Computed values

wurtzite AlN, Tc-for-Al substitution (Tc$_\text{Al}$), M$_{tot}$ = 1 μ_B at q = +1, M$_{tot}$ = 0 μ_B at q = 0
functional: r²SCAN + one-dimensional multiphonon theory with HSE06 coupling
remark: from an extrapolated curve; other routes probably dominate; such values missed their lab check badly, and real capture can be far faster
hole capture cross section by direct multiphonon emission at 300 K for the defect in charge state 0: 2.6e-24 cm²

a-SiO$_{2}$ surface at a coverage of 4.1 F nm⁻², etch step (*O)2SiF2 + CH3F(g) → (*O)SiF3 + *OCH3 (CH3F breaking the Si-O back bond; once the site has reacted with 1 HF), Si center, neighbors before reaction F (1.56 Å), F (1.57 Å), O (1.60 Å) and O (1.60 Å), scission of the 1.60 Å bond, 1.45 nm² cell
functional: transition-state theory on r²SCAN+rVV10
remark: this method missed its lab check on barriers; one patch of a glass that a learned potential made; one site of one small amorphous model; the surface is metastable, as it has a lower form
log10 reaction rate (s⁻¹ per free site, from gas, 1 Torr, 25 °C): -31.6
log10 reaction rate (s⁻¹ per free site, from gas, 1 Torr, 250 °C): -17.3
log10 reaction rate (s⁻¹ per free site, from gas, 1 Torr, 600 °C): -9.5
log10 of the rate constant in s⁻¹ for passage from the adsorbed state through the TS at 25 °C: -26.3
log10 of the rate constant in s⁻¹ for passage from the adsorbed state through the TS at 250 °C: -10.0
log10 of the rate constant in s⁻¹ for passage from the adsorbed state through the TS at 600 °C: -1.2

arsenic vacancy near the interface between Al$_{2}$O$_{3}$ and In-terminated InAs(001), 2.0 Å into the InAs from interface 1, the upper cation-terminated (001) face of InAs against Al$_{2}$O$_{3}$, site bonded to 4 In
functional: HSE06
remark: one site in one model; the defect moves or rebonds away from this site
net spin magnetic moment in charge state +1: 0.00 Bohr magnetons
shortest In–In internuclear distance across the vacancy with defect charge q = +1: 2.86 Å

Ti2CN (I41/amd), interstitial Os, an ordered alloy
functional: r2SCAN
q$_{Bader}$(Os): 0.16 e
atomic magnetic moment of osmium: 0 Bohr magnetons
relaxation volume: 26.3 Å³
closest Os-N contact: 1.92 Å
closest Os-C contact: 1.92 Å
closest Os-Ti contact: 2.10 Å

gas-phase dissociative ionization e⁻ + Si(OMe)2(OiPr) → Si(OMe)(OiPr) + OCH3⁺ (rearranged) + 2 e⁻
functional: CCSD(T)//ωB97X-D3(BJ)
remark: not checked against measurements
thermochemical reaction threshold ΔE(0 K): 9.99 eV

amorphous ternary oxide containing gallium and zinc in a mole ratio of 2 to 1, O atom (bonded to 3 Ga; 3.11 Å from the defect) at an O vacancy (charge +2; the missing O was bonded to 2 Ga and 1 Zn; nearest metals Zn at 2.4 Å, Ga at 2.5 Å, Ga at 2.8 Å, Ga at 2.9 Å and Zn at 3.3 Å)
functional: r2SCAN
remark: such values missed their lab check; a learned potential made the glass; the sign means little, as η is near 1
NQCC C_Q for ¹⁷O: 4.15 MHz
electric field gradient asymmetry parameter: 0.94

B diffusing along the Cu(111)/TiN(111) CSL interface (N termination), 4:3 coincidence cell, rotation angle 30°, TiN strained by -2.4% and -2.4%
functional: r2SCAN
remark: this method missed its lab check; an idealized interface
E$_{seg}$ relative to the most stable bulk Cu site (negative = bound): -1.18 eV

theta-Al2O3 (C2/m), Hf on Al's site, charge 0, spin 1/2, on the Al site with 6 O at a mean 1.93 Å, about Cs symmetry, nucleus: O with 3 Al at 1.75 to 1.88 Å, 3.43 Å from the atom with the most spin
functional: PBEsol on HSE06 geometries
isotropic part of the ¹⁷O hyperfine tensor: -37.5 MHz
¹⁷O dipolar hyperfine coupling T (A∥ = a$_{iso}$ + 2T): -2.60 MHz
nuclear quadrupole coupling constant of ¹⁷O: 2.70 MHz
atomic spin population (Voronoi partitioning): 0.042 electrons

(110) surface of silicon with every outermost atom terminated by a single fluorine atom, etch step F2(g) → F (on the site's neighbour Si) + F (on the site's own Si), with the surface's Si-Si parted (the first reaction of F2 near the Si-Si back bond of (*Si)(*SiF)2SiF), cell area 1.25 nm²
functional: r²SCAN+rVV10
remark: its k-points omit Γ, so the gap may be too wide
E$_{HOMO}$ (slab, before reaction, vs. vacuum): -7.02 eV
slab LUMO energy vs. vacuum before the reaction step: -5.02 eV

rutile TiO$_{2}$ (P4$_{2}$/mnm), F-for-O substitution complexed with an Al-for-Ti substitution (F$_\text{O}$–Al$_\text{Ti}$), charge -1, spin 1/2, about C1 symmetry, nucleus: O with 3 Ti at 1.88 to 2.04 Å, 2.04 Å from the atom with the most spin, mean of 2 alike
functional: HSE06
¹⁷O principal hyperfine coupling constant (smallest in magnitude): 0.57 MHz
¹⁷O HFC principal value A$_{ii}$ (second largest in magnitude): 7.01 MHz
¹⁷O A-tensor eigenvalue of largest magnitude: 8.03 MHz
core-polarization contribution to the ¹⁷O isotropic hyperfine coupling constant: -0.87 MHz

bare Co(0001) substrate, ordered monolayer of the carboxylic acid C13H23F3O2 (R-COOH → RCOO* + ½ H2, R = 12,12,12-trifluorododecyl), 3.81 molecules per square nanometre, with 1 in the computational cell
functional: BEEF-vdW on rev-vdW-DF2 geometries
remark: this kind of calculation missed its lab check; such changes were mostly too negative
coating-induced work function change: -0.39 eV

wurtzite BeO (P6$_{3}$mc), C-for-Be substitution (C$_\text{Be}$), 1E20 defects/cm3 of charge -2, C shifted off its lattice site (interstitial-like, adjacent vacancy), phonon scattering by carriers not included
functional: r²SCAN + T-matrix and Boltzmann transport
remark: this method missed its lab check on dopants that give free carriers; the defect's scattering is probably a little low
mean inverse phonon lifetime at 3 THz from defect-induced force-constant changes alone: 4.8 ns⁻¹
mean inverse phonon lifetime at 4 THz from defect-induced force-constant changes alone: 24 ns⁻¹
mean inverse phonon lifetime at 6 THz from defect-induced force-constant changes alone: 250 ns⁻¹
mean inverse phonon lifetime at 8 THz from defect-induced force-constant changes alone: 210 ns⁻¹
mean inverse phonon lifetime at 12 THz from defect-induced force-constant changes alone: 200 ns⁻¹
mean inverse phonon lifetime at 16 THz from defect-induced force-constant changes alone: 210 ns⁻¹

amorphous ternary oxide containing gallium and zinc in a mole ratio of 5 to 1, O atom (bonded to 3 Ga; 3.99 Å from the defect) at an O vacancy (charge 0; the missing O was bonded to 3 Ga and 1 Zn; nearest metals Ga at 1.6 Å, Ga at 1.8 Å, Ga at 2.1 Å, Zn at 2.7 Å and Ga at 3.5 Å)
functional: r2SCAN
remark: such values missed their lab check; a learned potential made the glass
NQCC C_Q for ¹⁷O: 4.51 MHz
electric field gradient asymmetry parameter: 0.64

amorphous phase of In-Ga-Zn-O with 1:2:1 cation stoichiometry, O atom (bonded to 2 In and 1 Ga; 3.37 Å from the defect) at an O vacancy with one H 3.9 Å away (charge -1; as H on metal; the missing O was bonded to 2 Ga and 1 Zn; the metals nearest to the vacant site are Ga at 1.3 Å, Ga at 2.1 Å, In at 2.1 Å, Ga at 3.3 Å and Ga at 3.4 Å)
functional: HSE06 on r²SCAN geometries
remark: such values missed their lab check; a learned potential made the glass; metals trap two of the electrons, and in HSE06 such forms are almost never as stable as charge +1
NQCC C_Q for ¹⁷O: 5.25 MHz

Nb$_{4}$N$_{3}$ (I4/mmm), Na diffusing by the vacancy mechanism, at a Nb lattice site with a paired Nb vacancy, rich limits bounded by the pure elements or by spontaneously forming vacancies, no competing compounds included
functional: r2SCAN
remark: this method missed its lab check; diffusion in real samples may be far faster
activation energy of diffusion with equilibrium vacancies, Nb-rich: 5.25 eV
activation energy of diffusion with equilibrium vacancies, N-rich: 3.62 eV

β-Si$_{3}$N$_{4}$(0001) surface with 6.0 NH$_{2}$/nm² and 6.0 NH/nm², reaction Ta-N-H* + TiCl4 → Ta-N-TiCl3* + HCl (next cycle's ligand exchange; following N-H* + TaCl5 → N-TaCl4* + HCl and then N-TaCl4* + NH3 → N-TaCl3(NH2)* + HCl and then N-TaCl3(NH2)* + NH3 → N-TaCl2(NH2)2* + HCl and then N-TaCl2(NH2)2* + NH3 → N-TaCl(NH2)3* + HCl and then N-TaCl(NH2)3* + NH3 → N-Ta(NH2)4* + HCl; the grafted Ta is bonded to one NH of the surface), cell area 1.50 nm²
functional: transition-state theory on HSE06-D3(BJ)//r²SCAN+rVV10
remark: r2SCAN+rVV10 missed its lab check on barriers; a higher saddle may lie on the way; the products lie above the transition state; the saddle covers only a later part of the step
decimal logarithm of the barrier-crossing rate constant in s⁻¹ from the initial state at 100 °C: -1.3
decimal logarithm of the barrier-crossing rate constant in s⁻¹ from the initial state at 200 °C: 1.9
decimal logarithm of the barrier-crossing rate constant in s⁻¹ from the initial state at 300 °C: 4.0
decimal logarithm of the barrier-crossing rate constant in s⁻¹ from the initial state at 400 °C: 5.5

cubic InP (F$\bar{4}$3m), P antisite on the In site complexed with a N-for-P substitution (P$_\text{In}$–N$_\text{P}$), charge 0, C3v symmetry, local vibrational mode: the 3rd highest of 7 found about its light atoms
functional: r2SCAN
remark: further local modes may be missing
proportion of the vibrational mode's kinetic energy localised on the phosphorus of the defect: 0.27
fraction of the mode's kinetic energy on one P atom 2.28 Å from the defect P (largest among 3 such atoms): 0.23
E$_{kin}$(atom)/E$_{kin}$(mode) for P at 2.28 Å from the defect P (rank 2 of 3 such atoms, largest share first): 0.22
weight in the mode's kinetic energy distribution (KED) of a single P at 2.28 Å from the defect P, 3rd highest of 3 such atoms: 0.18
displacement angle θ relative to ⟨111⟩ (defect P): 5 degrees

bare bixbyite In2O3(111), C atom (bonded to H and 2 C) of intact adsorbed acetylacetone (enol), coverage 0.56 per nm²
functional: r²SCAN on r²SCAN+rVV10 geometries
remark: at best metastable, as a reacted form is lower
ground-state QTAIM charge of C: 0.03 e
final-state partial charge on C from Bader analysis, including the charge of the core hole: -1.23 e
adsorbate Bader electron gain in the core-hole state (overstates charge transfer): 0.24

aqueous oxidation of the Si-B bond of SiH2(OH)-BH3⁻ (a cluster model of boron-doped silicon) by H2O2, alternative path (not the lowest found) via multi-step oxidation, 3 extra explicit waters, 1 M etchant
functional: PBE0-D3(BJ)/SMD//B3LYP-D4
remark: this method missed its lab check
Gibbs energy of activation at 25 °C taken as the largest increase from the reactants or any preceding minimum: 133.2 kJ mol⁻¹

adsorbed Zn monomer on ML 1T-PtS$_{2}$
functional: r²SCAN+rVV10
closest S separation at the diffusion saddle point (lowest-barrier hop): 3.00 Å
height above the topmost atom of the clean surface at the saddle point of the lowest-barrier hop: 2.40 Å
Bader charge at the saddle point of the lowest-barrier hop: 0.15 e
absolute Hirshfeld spin moment of the adatom at the saddle point of the easiest hop: 0.00 Bohr magnetons

breakup of surface-bound (CH3)2NNH2 into adsorbed N(CH3)2 and NH2 fragments on the (110) face of molybdenum already carrying 1.8 CH2CHCHCH2 per square nanometer, supercell area of 1.12 nm²
functional: harmonic transition-state theory on RPBE//rev-vdW-DF2
remark: the layer has a lower arrangement that the search missed; any barrier to entering the layer is left out; may be too fast, as any rise to the separated fragments isn't counted
log10 of the reactive sticking probability at 300 °C, assuming no blocking by the layer: -4.7

gaseous BH3(NHMe2), name: (dimethylamine)trihydridoboron
functional: binary-encounter-Bethe (BEB) theory on G0W0 levels//ωB97X-D3(BJ)
remark: this method missed its lab check
peak value of the total electron ionisation cross-section Q$_{ion}$: 11.9 Å²

Pd in place of one Ni atom 1.6 Å below the Ni/Si-terminated NiSi(010) surface, axes b < a < c
functional: RPBE on rescaled rev-vdW-DF2 geometries
remark: the same calculation in rev-vdW-DF2 missed its lab check on pure metals
Pd-on-Ni substitutional formation energy E$_{form}$ with chemical potentials from the elemental solids (Ni ferromagnetic): 0.23 eV
ΔE$_{seg}$ (this site minus the equivalent site at 5.0 Å depth): 0.02 eV

bare Pt(111), reaction CoCp(CO)2 → Co(C5H5)(CO)* + CO* (dissociative adsorption), 1.07 nm² cell
functional: RPBE//r²SCAN+rVV10
remark: not checked against measurements; a structure isn't fully relaxed; its electronic state is in doubt
ΔE$_{rxn}$ from the separated reactants to the product: -1.09 eV

GaN(0001) with 0.75 ML F (relative to top-layer Ga), ligand transfer F* + SiCl2(CH3)2 → Cl* + SiFCl(CH3)2, which hands Cl to a top Ga atom (originally bonded to 3 N and 3 F), 1.40 nm² supercell
functional: ωB97M-V//r²SCAN+rVV10
remark: r2SCAN+rVV10 missed its lab check on barriers; a higher saddle may lie on the way; other bonds change too; the polar slab has an unscreened field
activation barrier relative to the adsorbed state: 0.34 eV
ΔE$_{TS}$ (relative to the separated reactants): -1.03 eV
barrier for the reverse step, starting from the adsorbed products: 1.17 eV
effective activation energy E$_{a}$,eff (largest uphill climb from any state to a later one, desorption included): 1.38 eV

Ta$_{2}$C (P$\bar{3}$m1), Cd diffusing by the vacancy mechanism, Ta-site substitutional–vacancy pair, vacancy also on the Ta site
functional: r2SCAN
Cd magnetic moment at the saddle point: 0 Bohr magnetons
V$_{rel}$ (saddle point): 0.5 Å³
d$_{min}$(Cd-C) at the TS: 2.41 Å
d$_{min}$(Cd-Ta) at the TS: 2.83 Å

monoclinic HfO$_{2}$, W-for-Hf substitution complexed with a Sn-for-Hf substitution (W$_\text{Hf}$–Sn$_\text{Hf}$), charge 0, spin 1, about C1 symmetry, nucleus: Hf with 7 O at 2.05 to 2.24 Å, 3.56 Å from the atom with the most spin, mean of 2 alike
functional: HSE06
remark: hardly checked against measurements for such a metal; the isotropic part lacks core polarization
¹⁷⁷Hf A-tensor eigenvalue of smallest magnitude: 4.46 MHz
intermediate-magnitude principal value of the ¹⁷⁷Hf hyperfine tensor: 4.82 MHz
¹⁷⁷Hf principal hyperfine coupling constant (largest in magnitude): 5.32 MHz

adsorbed Sb monomer on ML 1T-HfS$_{2}$, unreacted on the surface
functional: r²SCAN+rVV10
remark: this method missed its lab check
atomic binding energy to the surface, referenced to the atom in vacuum (positive if bound): 0.48 eV

amorphous ternary oxide containing indium and gallium in a mole ratio of 1 to 5, Ga atom (bonded to 5 O; 2.77 Å from the defect) at interstitial H (charge +1; as a hydroxyl; nearest metals Ga at 2.5 Å, Ga at 2.6 Å, In at 2.8 Å, Ga at 2.8 Å and In at 2.9 Å)
functional: LAK on r²SCAN geometries
remark: such values missed their lab check; a learned potential made the glass
⁷¹Ga quadrupole coupling C_Q (eQV_zz/h): 13.9 MHz

adsorbate-free Cu(111), surface Cu atom (bonded to 9 Cu, and to O of the adsorbate; 0.1 Å above the adsorbate-free surface's top heavy atom; one of 2 alike) beside reacted WO2Cl2 (split into ClO2W (on Cu) and Cl (on Cu)), adsorbate coverage of 1.14 per nm²
functional: RPBE ΔSCF on r²SCAN+rVV10 geometries
remark: its lab check passed, but had no case like this; other products may be lower
E$_{B}$(Cu 2p3/2) (E$_{F}$ = 0, calibrated to one experimental line): 932.66 eV
binding energy offset of the copper 2p3/2 photoemission peak from the substrate's own peak: -0.15 eV

rocksalt-structured GaN with 25% of its cation sites taken by Mg and 8.33% by Mo, zero external stress, random alloy modelled by one Ga$_{32}$Mg$_{12}$Mo$_{4}$N$_{48}$ SQS
functional: r2SCAN
remark: the same calculation in r2SCAN+rVV10 missed its lab check
total energy relative to the wurtzite structure: 455.8 meV per formula unit

Ni diffusion in the Σ9 symmetric tilt grain boundary of fcc Al with (221) boundary plane and [1$\bar{1}$0] tilt axis
functional: RPBE
remark: the same calculation in r2SCAN missed its lab check
E$_{seg}$ relative to the most stable bulk Al site (negative = bound): -0.67 eV